{"compound": "Mg2ZnAl2", "space_group": "P4/mbm", "method": "r2SCAN", "nearest neighbours (Zn–Al) [Å]": 2.54, "nearest neighbours (Mg–Al) [Å]": 2.86}
{"compound": "C12H16MgO8", "space_group": "P21/c", "method": "r2SCAN+rVV10 shifted to the HSE06 gap", "refractive index at 589 nm (along b)": 1.62, "refractive index at 589 nm (at 32° from c)": 1.66, "refractive index at 589 nm (at 29° from a)": 1.76}
{"compound": "C6H4Cl2MnN2", "space_group": "P21/c", "method": "r2SCAN+rVV10", "elastic constant (C46) [GPa]": -2.5}
{"compound": "SrCa2MnCl8", "space_group": "P2/m", "method": "r2SCAN+U+rVV10", "hole mass (at 2° from [101]) [m_e]": 2.0}
{"compound": "Zr3Rh4Ge4", "space_group": "Immm", "method": "r2SCAN", "colour CIELAB (L*)": 78, "colour CIELAB (a*)": -1, "colour CIELAB (b*)": 3, "colour CIELAB (C*)": 3}
{"compound": "Rb4KCe3Se8", "space_group": "R-3m", "method": "r2SCAN+rVV10", "field gradient Vzz (K) [×10²¹ V/m²]": 1.25, "field gradient's asymmetry (K)": 0.00, "quadrupole coupling size (K) [MHz]": 1.83, "highest NQR line (K) [MHz]": 0.913}
{"compound": "NaLiPo", "space_group": "Pnma", "method": "r2SCAN shifted to the HSE06 gap with spin–orbit coupling", "theoretical onset above band gap [eV]": 0.15, "onset of direct absorption at 10 per μm [eV]": 2.84, "direct absorption at 589 nm [per μm]": 4.1, "efficiency of an ideal solar cell 0.5 μm thick by direct absorption [%]": 29.2}
{"compound": "BaAu2Si2", "space_group": "I4/mmm", "method": "r2SCAN", "plasma frequency [eV]": 5.56, "rms Fermi velocity [×10⁵ m/s]": 8.35, "resistivity times mean free path [×10⁻¹⁶ Ω m²]": 13.6, "lowest plasma frequency [eV]": 5.27, "highest plasma frequency [eV]": 6.11, "resistivity times mean free path along best axis [×10⁻¹⁶ Ω m²]": 11.6}
{"compound": "Ti5Ta2Nb", "space_group": "Fmm2", "method": "r2SCAN", "field gradient Vzz (Ta) [×10²¹ V/m²]": 14.2, "field gradient's asymmetry (Ta)": 0.59, "quadrupole coupling size (Ta) [MHz]": 1086, "highest NQR line (Ta) [MHz]": 224, "field gradient Vzz (Nb) [×10²¹ V/m²]": -5.18, "field gradient's asymmetry (Nb)": 0.95}
{"compound": "Li2Po", "space_group": "Fm-3m", "method": "r2SCAN+rVV10", "theoretical least direct gap with spin-orbit coupling [eV]": 1.82}
{"compound": "SrMgSF2", "space_group": "P4mm", "method": "r2SCAN", "mean Bader charge (Sr) [e]": 1.59, "mean Bader charge (Mg) [e]": 1.77, "mean Bader charge (S) [e]": -1.54, "mean Bader charge (F) [e]": -0.91}
{"compound": "Ca4TiN4", "space_group": "P-1", "method": "r2SCAN", "elastic constant (C11) [GPa]": 177, "elastic constant (C12) [GPa]": 64.6, "elastic constant (C13) [GPa]": 59.6, "elastic constant (C22) [GPa]": 176, "elastic constant (C23) [GPa]": 65.6, "elastic constant (C33) [GPa]": 150}
{"compound": "Ba6Au3Sb", "space_group": "P21/m", "method": "r2SCAN", "nearest neighbours (Ba–Au) [Å]": 3.23, "nearest neighbours (Ba–Sb) [Å]": 3.53}
{"compound": "Mg5Pd6Sb", "space_group": "Cmmm", "system": "antimony-121 Mössbauer spectra", "method": "r2SCAN", "isomer shift against InSb (Sb) [mm/s]": 2.11, "quadrupole coupling (Sb) [mm/s]": -1.04, "field gradient Vzz (Sb) [×10²¹ V/m²]": 2.38, "field gradient's asymmetry (Sb)": 0.43}
{"compound": "Sr2Au2Bi", "space_group": "Immm", "method": "r2SCAN+rVV10", "quadrupole coupling size (Bi) [MHz]": 487, "highest NQR line (Bi) [MHz]": 80.8}
{"compound": "Fe2MoO4", "space_group": "C2/m", "method": "r2SCAN+U", "effective density of valence states at 300 K [per cm³]": 4.6e+20, "distance to the next valence band of its spin [eV]": 0.03, "distance to the valence top of the other spin [eV]": 0.22}
{"compound": "CaThN2", "space_group": "I41/amd", "method": "r2SCAN", "electron density of states mass [m_e]": 0.51, "effective density of conduction states at 300 K [per cm³]": 9.3e+18, "distance to the next conduction band [eV]": 1.94, "hole mass [m_e]": 0.99, "hole density of states mass [m_e]": 4.6, "effective density of valence states at 300 K [per cm³]": 2.5e+20}
{"compound": "Ta5W2", "space_group": "R-3m", "method": "r2SCAN", "plasma frequency [eV]": 6.44, "rms Fermi velocity [×10⁵ m/s]": 5.50, "resistivity times mean free path [×10⁻¹⁶ Ω m²]": 7.08, "lowest plasma frequency [eV]": 5.84, "highest plasma frequency [eV]": 6.72, "resistivity times mean free path along best axis [×10⁻¹⁶ Ω m²]": 6.48}
{"compound": "LuPd2Si2", "space_group": "I4/mmm", "method": "r2SCAN", "volume [Å³/atom]": 17}
{"compound": "LiRaB3S6", "space_group": "Cc", "method": "r2SCAN", "mean Bader basin volume (Li) [Å³]": 4.0, "mean Bader basin volume (Ra) [Å³]": 31.2, "mean Bader basin volume (B) [Å³]": 4.6, "mean Bader basin volume (S) [Å³]": 34.5}
{"compound": "ScZr2AuN", "space_group": "P4/mmm", "method": "r2SCAN", "permittivity at 633 nm (ε1)": 9.1, "permittivity at 633 nm (ε2)": 21}
{"compound": "Mg3Ni2Ag", "space_group": "P4/mmm", "method": "r2SCAN", "mean Bader charge (Mg) [e]": 1.55, "mean Bader charge (Ni) [e]": -1.73, "mean Bader charge (Ag) [e]": -1.20}
{"compound": "PrRh2Sn4", "space_group": "Pnma", "method": "r2SCAN", "states at the Fermi level [per eV per atom]": 0.30}
{"compound": "Y(SeO3)F", "space_group": "P21/c", "method": "r2SCAN", "elastic constant (C46) [GPa]": -4.9}